Simulation summary

compound	system	theory	remark	mean optical dielectric constant
polar orthorhombic (Pca21) HfO2 with Sc on 6.25% of the cation sites and P on 6.25% of the cation sites	stress-free, one quasi-random Hf28Sc2P2O64 cell	HSE	not checked against measurements	4.28
ferroelectric orthorhombic ZrO2 (space group Pca21) with 3.12% of the anion sites occupied by Se	stress-free, Zr32O62Se2 cell	GGA-PBEsol	not checked against measurements	5.91
monoclinic (P21/c) Hf0.5Zr0.5O2 with N on 3.12% of the anion sites and F on 3.12% of the anion sites	stress-free, one quasi-random Hf16Zr16O60N2F2 cell	r²SCAN	not checked against measurements	4.73
tetragonal Hf0.5Zr0.5O2:Sr,Nb (P42/nmc, 6.25% Sr and 12.5% Nb relative to all cations)	stress-free, one quasi-random Hf13Zr13Nb4Sr2O64 cell	r²SCAN	not checked against measurements; the tetragonal cell is distorted, and is tetragonal only on average	4.88
Gd-doped monoclinic Hf0.75Zr0.25O2 (P21/c) with Gd on 6.25% of cation sites and charge-compensating vacancies on 1.56% of O sites	stress-free, one quasi-random Hf23Zr7Gd2O63 cell	r2SCAN+rVV10	not checked against measurements	4.58
tetragonal (P42/nmc) HfO2 with N on 3.12% of the anion sites and compensating vacancies on 1.56% of the O sites	clamped to the polar phase's (001) plane at 0% biaxial strain, in its own lowest orientation, Hf32O61N2 cell	LDA	not checked against measurements; the tetragonal cell is distorted, and is tetragonal only on average	5.24
Mg-doped monoclinic Hf0.25Zr0.75O2 (P21/c) with Mg on 6.25% of cation sites and charge-compensating vacancies on 3.12% of O sites	stress-free, one quasi-random Zr23Hf7Mg2O62 cell	r²SCAN	not checked against measurements	4.63
(Sc, W) co-doped monoclinic Hf0.5Zr0.5O2 (P21/c) with 12.5% Sc and 6.25% W on the cation sites	stress-free, one quasi-random Hf13Zr13Sc4W2O64 cell	GGA-PBEsol	not checked against measurements	5.29
(Sr, Ta) co-doped monoclinic HfO2 (P21/c) with 3.12% Sr and 6.25% Ta on the cation sites	stress-free, one quasi-random Hf29Ta2SrO64 cell	r²SCAN	not checked against measurements	4.59
Mg-doped t-Hf0.5Zr0.5O2 (P42/nmc) with 3.12% cation substitution, 1.56% charge-compensating and 1.56% uncompensated O vacancies per O site	stress-free, one quasi-random Zr16Hf15MgO62 cell	r2SCAN+rVV10	not checked against measurements; the cell is held, and may deform if free; the atoms moved further after the cell was relaxed, which leaves some stress	5.05
HfO2:(Ba,W) in the polar Pca2₁ phase, on 3.12% and 3.12% of cation sites respectively	stress-free, one quasi-random Hf30BaWO64 cell	HSE	not checked against measurements	4.46
gadolinium–silicon co-doped tetragonal Hf0.5Zr0.5O2 (P42/nmc), on 6.25% and 3.12% of cation sites respectively, with 1.56% of O sites vacant as compensation	stress-free, one quasi-random Zr15Hf14Gd2SiO63 cell	HSE	not checked against measurements	4.50
Eu-doped tetragonal (P42/nmc) ZrO2 with Eu on 6.25% of cation sites and compensating vacancies on 1.56% of O sites	stress-free, one quasi-random Zr30Eu2O63 cell	LDA	not checked against measurements	5.53
(Mg, Nb) co-doped monoclinic HfO2 (P21/c) with 3.12% Mg and 6.25% Nb on the cation sites	stress-free, one quasi-random Hf29Nb2MgO64 cell	r²SCAN	not checked against measurements	4.63
polar orthorhombic (Pca21) Hf0.5Zr0.5O2 with Tb on 6.25% of the cation sites and compensating vacancies on 1.56% of the O sites	stress-free, one quasi-random Hf15Zr15Tb2O63 cell	GGA-PBEsol	not checked against measurements	5.26
Hf0.5Zr0.5O2:(Y,Mo) in the polar Pca2₁ phase, on 12.5% and 6.25% of cation sites respectively	stress-free, one quasi-random Hf13Zr13Y4Mo2O64 cell	HSE	not checked against measurements	4.57